Simulation summary

## *MoO2Br2 → *MoO2Br + *Br on Mo(110) predosed with zinc to 14.3 atoms nm⁻², slab cell with a surface area of 1.12 nm²
rev-vdW-DF2 results
TS Mo···Br distance (bond cleavage): 3.17 angstrom
net atomic Bader charges summed over the adsorbate in the transition state: -0.94 e